First-principles data

Hf<sub>6</sub>CuZn<sub>5</sub> (space group C2/m) / r²SCAN / lattice constant a: 8.005 Å / lattice constant b: 13.89 Å / lattice constant c: 4.633 Å
Co<sub>4</sub>Pd<sub>3</sub>Ni<sub>3</sub> (space group Cm), Cu<sub>Ni</sub> (next to 5 Co, 4 Ni and 3 Pd), sublattice concentration 1/9 / r²SCAN / lattice constant a: 15.93 Å / lattice constant b: 2.607 Å / lattice constant c: 6.084 Å / mean distance from the doped site to its 12 nearest neighbours: 2.596 Å / change in volume per atom: 0.368 %